Computed values

formula & space group & case & method & remark & result \\
\hline
Ag$_{2}$GeIn$_{2}$Se$_{6}$ & Cc, #9 & p-type carriers & r2SCAN + spin-orbit coupling & The undoped crystal's own electrons and holes change the coefficient by 10 μV/K or more up to 10¹⁹ per cm³ at 900 K, and the second set's often at heavier doping and lower temperature too. Those values, of which some even have their sign reversed, hang on the gap, and on giving electrons and holes the same relaxation time. r2SCAN usually makes a gap too narrow. HSE06 gives these bands a gap of 1.34 eV & maximum S²σ/τ at room temperature 5.4 ×10¹⁰ W/(m K² s); maximum S²σ/τ at 600 K 14 ×10¹⁰ W/(m K² s); maximum S²σ/τ at 900 K 21 ×10¹⁰ W/(m K² s) \\
antimonselite (antimony selenide) & - & - & HSE06 + spin-orbit coupling & - & intrinsic conductivity per unit relaxation time (σ/τ) at T = 900 K 0.0046 ×10¹⁸ per Ω m s \\
marcasite-type ruthenium diantimonide & - & - & r2SCAN & - & pressure coefficient dω/dp of the highest optical phonon 3.7 cm-1/GPa; Grüneisen parameter γ$_{i}$ of the highest-wavenumber mode 1.90; lowest mode Grüneisen parameter γ$_{i}$, excluding modes below 50 cm-1 0.5; bulk modulus 124 GPa \\
Nb$_{5}$Ni$_{4}$P$_{4}$ & I4/m, #87 & - & r2SCAN & - & (1/ρ)(dρ/dT) at room temperature 0.39 % per K; electrical resistivity at 77 K 5.9 μΩ cm; ρ$_{wire}$ (8 nm, 300 K, best of three axes) 71 μΩ cm; current-weighted MFP at room temperature 4.7 nm; Drude scattering time τ at room temperature 15 fs; electron thermal conductivity k$_{e}$ at room temperature (WF law) 14 W/m·K \\
monoclinic Mo2DyCsO8 & P2/c & at 300 K & r2SCAN & - & grain-interior phonon thermal conductivity parallel to a at 100 nm grain size 0.48 W/m·K; phonon thermal conductivity in the b direction inside one 100 nm grain 1.1 W/m·K; c-axis κ$_{ph}$ within one 100 nm crystallite 1.6 W/m·K \\
Zn2AlO2N & Cmc21 & - & r2SCAN & - & ω$_{LO}$,max 852 1/cm \\
HoFeO$_{3}$ (holmium orthoferrite) & Pnma, #62 & - & r2SCAN+U & - & Ho a-axis RMS displacement at 298 K 0.061 Å; RMS atomic displacement (Ho, b axis, 298 K) 0.072 Å; 298 K rms displacement ⟨u_c²⟩^(1/2) of holmium atoms 0.068 Å; Fe a-axis RMS displacement at 298 K 0.063 Å; RMS atomic displacement (Fe, b axis, 298 K) 0.061 Å; 298 K rms displacement ⟨u_c²⟩^(1/2) of iron atoms 0.063 Å \\
CeNaSe$_{2}$ & R$\bar{3}$m, #166 & - & r2SCAN+rVV10 & - & formation energy relative to the convex hull 0.0 meV per atom; cohesive energy of the solid 4.67 eV/atom; ρ$_{calc}$ 4.86 g/cc \\
Sc4OsCl4 & C2/c & - & r2SCAN + spin-orbit coupling & The undoped crystal's own electrons and holes change the coefficient by 10 μV/K or more up to 10¹⁸ per cm³ at 600 K and up to 10²⁰ at 900 K, and the second set's often at heavier doping and lower temperature too. Those values hang on the gap, and on giving electrons and holes the same relaxation time. r2SCAN usually makes a gap too narrow. HSE06 gives these bands a gap of 1.30 eV & Seebeck coefficient S of the undoped material at 600 K 252 uV/K; Seebeck coefficient S of the undoped material at 900 K 225 uV/K \\
CrCuMnS$_{4}$ & Imma, #74 & - & r2SCAN & - & pressure coefficient dω/dp of the highest optical phonon 7.1 cm-1/GPa; Grüneisen parameter γ$_{i}$ of the highest-wavenumber mode 1.69; lowest mode Grüneisen parameter γ$_{i}$, excluding modes below 50 cm-1 0.1; bulk modulus 93 GPa \\
In$_{2}$SiTe & I$\bar{4}$2d, #122 & p-type carriers & HSE06 + spin-orbit coupling & - & maximum S²σ/τ at room temperature 6.2 ×10¹⁰ W/(m K² s); maximum S²σ/τ at 600 K 22 ×10¹⁰ W/(m K² s); maximum S²σ/τ at 900 K 46 ×10¹⁰ W/(m K² s) \\
MoO$_{2}$ (molybdenum dioxide) & R3m, #160 & - & r2SCAN+U+rVV10 & - & square root of the per-axis mean-square displacement (MSD) of Mo at 298 K 0.056 Å; square root of the per-axis mean-square displacement (MSD) of O at 298 K 0.070 Å \\